DFT results

## VSi$_{2}$ (space group #180), interstitial C diffusion, highest saddle point for diffusion in the (001) plane, C coordinated by 2 Si and 2 V
DFT-r2SCAN results
vibrational energy ħω of C in the fixed host (lower of two modes across the path): 76 meV
vibrational energy ħω of C in the fixed host (higher of two modes across the path): 101 meV

## Mo$_{3}$Si (space group #223), V_Si–C complex, carbon with 6 Mo in its first coordination shell
DFT-r2SCAN results
vibrational energy ħω of C in the fixed host (lowest of three modes): 20 meV
vibrational energy ħω of C in the fixed host (middle of three modes): 27 meV
vibrational energy ħω of C in the fixed host (highest of three modes): 42 meV